According to HSE06-D3(BJ)//r2SCAN+rVV10, the reaction O-Fe(C5H5)* + HCOOH → O-Fe(O2CH)* + CpH (co-reactant's ligand exchange; following O-H* + FeCp2 → O-Fe(C5H5)* + CpH; the grafted Fe is bonded to one O and one OH of the surface) on α-cristobalite SiO2(101) surface with a single-silanol density of 4.9 nm⁻² (periodic surface cell, 1.63 nm²) (remark: r2SCAN+rVV10 missed its lab check on barriers) has an activation barrier (from the adsorbed state) of 0.50 eV, a transition-state energy (relative to the separated reactants) of -0.36 eV, a reverse barrier (from the adsorbed products) of 0.39 eV and an overall barrier (largest rise from any state to a later one, desorption included) of 0.54 eV.
According to r2SCAN+rVV10, the reaction Si-H* + AlEt3 → Si-Et* + AlHEt2 (ligand's swap with surface hydrogen) on H:Si(100)-2×1 with both atoms of every dimer singly terminated (slab area 1.18 nm² per cell) (remark: not checked against measurements) has an activation barrier (from the adsorbed state) of 0.90 eV, a transition-state energy (relative to the separated reactants) of 0.23 eV, a reverse barrier (from the adsorbed products) of 0.87 eV and an overall barrier (largest rise from any state to a later one, desorption included) of 0.90 eV.
At the rev-vdW-DF2//r2SCAN+rVV10 level, the etch step (*Ge)2(*GeH)GeF + HF(g) → (*Ge)2GeF2 + *GeH2 (HF breaking the Ge-Ge dimer bond) on (100) germanium with a 2×1 dimer reconstruction and every dimer atom singly H-terminated (supercell cross-section 1.28 nm²) (remark: r2SCAN+rVV10 missed its lab check on barriers) shows an activation barrier (from the adsorbed state) of 1.34 eV.
According to RPBE//r2SCAN+rVV10, the etch step (*N)2(*NH)Si(NH2) + HI(g) → (*N)2(*NH)SiI + NH3(g) (HI replacing NH2) on β-Si3N4(0001) with 6.0 NH2 and 6.0 NH per nm² (1.50 nm² cell) (remark: r2SCAN+rVV10 missed its lab check on barriers; a higher saddle may lie on the way; the saddle covers only a later part of the step; the saddle may be that of another motion) has an activation barrier (from the adsorbed state) of 1.84 eV.